LiPd3Ge2O6 (No. 12) / r2SCAN, for the best-conducting or the mean polarisation (remark: above a zero of ε1 at 2.24 eV that is too damped to count) / lowest plasmon excitation energy (polarization-averaged or polarized along the best-conducting direction) 3.05 eV
K8TaMo7O24 (No. 123) / r2SCAN, for the best-conducting or the mean polarisation / lowest plasmon excitation energy (polarization-averaged or polarized along the best-conducting direction) 2.03 eV
Cu21OTe16 (No. 6) / r2SCAN, for the best-conducting or the mean polarisation (remark: above a zero of ε1 at 1.87 eV that is too damped to count) / lowest plasmon excitation energy (polarization-averaged or polarized along the best-conducting direction) 15.79 eV
In3O4 (No. 227) / r2SCAN+rVV10, for the best-conducting or the mean polarisation / lowest plasmon excitation energy (polarization-averaged or polarized along the best-conducting direction) 2.05 eV
SrAl3 (No. 166) / r2SCAN, for the best-conducting or the mean polarisation / lowest plasmon excitation energy (polarization-averaged or polarized along the best-conducting direction) 12.97 eV
Ba2NbO4 (I4/mmm) / r2SCAN, for the best-conducting or the mean polarisation / lowest plasmon excitation energy (polarization-averaged or polarized along the best-conducting direction) 1.75 eV
CoTi4N3 (No. 194), wavelength: 555, thickness: 200 / r2SCAN, for the best-conducting or the mean polarisation (remark: above a zero of ε1 at 4.03 eV that is too damped to count) / lowest plasmon excitation energy (polarization-averaged or polarized along the best-conducting direction) 13.39 eV
Tb3PS2 (No. 71), wavelength: 555, thickness: 200 / PBEsol, for the best-conducting or the mean polarisation / lowest plasmon excitation energy (polarization-averaged or polarized along the best-conducting direction) 2.00 eV
NaMgPdAgSb2 (No. 160) / r2SCAN+rVV10, for the best-conducting or the mean polarisation / lowest plasmon excitation energy (polarization-averaged or polarized along the best-conducting direction) 2.22 eV
ZnGa3Al2As6 (No. 115) / r2SCAN, for the best-conducting or the mean polarisation (remark: above a zero of ε1 at 1.00 eV that is too damped to count) / lowest plasmon excitation energy (polarization-averaged or polarized along the best-conducting direction) 16.02 eV
Sc20Zr7N26 (Fm-3m) / r2SCAN, for the best-conducting or the mean polarisation (remark: above a zero of ε1 at 2.03 eV that is too damped to count) / lowest plasmon excitation energy (polarization-averaged or polarized along the best-conducting direction) 13.65 eV
ScSnS2 (No. 166) / r2SCAN+rVV10, for the best-conducting or the mean polarisation (remark: above a zero of ε1 at 1.95 eV that is too damped to count) / lowest plasmon excitation energy (polarization-averaged or polarized along the best-conducting direction) 17.95 eV
Ba3La2Ge2Se4 (No. 166), wavelength: 555, thickness: 200 / PBEsol, for the best-conducting or the mean polarisation (remark: above a zero of ε1 at 1.22 eV that is too damped to count) / lowest plasmon excitation energy (polarization-averaged or polarized along the best-conducting direction) 11.07 eV
Li13Mg3Pd5Ge5Te3 (No. 160), wavelength: 633, thickness: 10 / PBEsol, for the best-conducting or the mean polarisation / lowest plasmon excitation energy (polarization-averaged or polarized along the best-conducting direction) 1.97 eV
GaV2O4 (No. 141) / r2SCAN, for the best-conducting or the mean polarisation / lowest plasmon excitation energy (polarization-averaged or polarized along the best-conducting direction) 1.06 eV
Pt2AlSi3 (No. 115) / r2SCAN, for the best-conducting or the mean polarisation (remark: above a zero of ε1 at 2.10 eV that is too damped to count) / lowest plasmon excitation energy (polarization-averaged or polarized along the best-conducting direction) 19.89 eV
NiSb2 (No. 58) / r2SCAN, for the best-conducting or the mean polarisation (remark: above a zero of ε1 at 1.00 eV that is too damped to count) / lowest plasmon excitation energy (polarization-averaged or polarized along the best-conducting direction) 17.03 eV
Th6AsS4 (No. 12) / r2SCAN, for the best-conducting or the mean polarisation / lowest plasmon excitation energy (polarization-averaged or polarized along the best-conducting direction) 3.01 eV
PtAlSn (No. 216) / r2SCAN, for the best-conducting or the mean polarisation (remark: above a zero of ε1 at 2.15 eV that is too damped to count) / lowest plasmon excitation energy (polarization-averaged or polarized along the best-conducting direction) 15.70 eV
Cu5Te4 (No. 25), wavelength: 633, thickness: 10 / r2SCAN, for the best-conducting or the mean polarisation / lowest plasmon excitation energy (polarization-averaged or polarized along the best-conducting direction) 2.13 eV
Li5SiSb4 (P4/m) / r2SCAN, for the best-conducting or the mean polarisation / lowest plasmon excitation energy (polarization-averaged or polarized along the best-conducting direction) 14.90 eV
Li3BeC2 (No. 8) / r2SCAN, for the best-conducting or the mean polarisation (remark: above a zero of ε1 at 1.53 eV that is too damped to count) / lowest plasmon excitation energy (polarization-averaged or polarized along the best-conducting direction) 15.07 eV
TiGaAl2 (No. 139) / r2SCAN, for the best-conducting or the mean polarisation (remark: above a zero of ε1 at 1.01 eV that is too damped to count) / lowest plasmon excitation energy (polarization-averaged or polarized along the best-conducting direction) 15.98 eV
Ti5N6 (No. 12) / r2SCAN, for the best-conducting or the mean polarisation (remark: above a zero of ε1 at 1.52 eV that is too damped to count) / lowest plasmon excitation energy (polarization-averaged or polarized along the best-conducting direction) 12.43 eV
ZnTh6S4 (No. 63) / r2SCAN, for the best-conducting or the mean polarisation (remark: above a zero of ε1 at 3.42 eV that is too damped to count) / lowest plasmon excitation energy (polarization-averaged or polarized along the best-conducting direction) 13.62 eV
TlIn (No. 109) / r2SCAN, for the best-conducting or the mean polarisation / lowest plasmon excitation energy (polarization-averaged or polarized along the best-conducting direction) 10.44 eV
PtZn3 (No. 221) / r2SCAN, for the best-conducting or the mean polarisation (remark: above a zero of ε1 at 3.96 eV that is too damped to count) / lowest plasmon excitation energy (polarization-averaged or polarized along the best-conducting direction) 14.78 eV
KCr3S3 (No. 69) / r2SCAN, for the best-conducting or the mean polarisation / lowest plasmon excitation energy (polarization-averaged or polarized along the best-conducting direction) 1.50 eV
Hf3C2Cl2 (No. 166) / r2SCAN, for the best-conducting or the mean polarisation (remark: above a zero of ε1 at 1.97 eV that is too damped to count) / lowest plasmon excitation energy (polarization-averaged or polarized along the best-conducting direction) 11.66 eV
Na3GaVO4 (No. 156) / r2SCAN, for the best-conducting or the mean polarisation / lowest plasmon excitation energy (polarization-averaged or polarized along the best-conducting direction) 1.84 eV
ScTi2N3 (No. 164) / r2SCAN, for the best-conducting or the mean polarisation (remark: above a zero of ε1 at 2.35 eV that is too damped to count) / lowest plasmon excitation energy (polarization-averaged or polarized along the best-conducting direction) 12.61 eV
MgHf3S6 (C2/m), wavelength: 633, thickness: 10 / r2SCAN+rVV10, for the best-conducting or the mean polarisation / lowest plasmon excitation energy (polarization-averaged or polarized along the best-conducting direction) 1.68 eV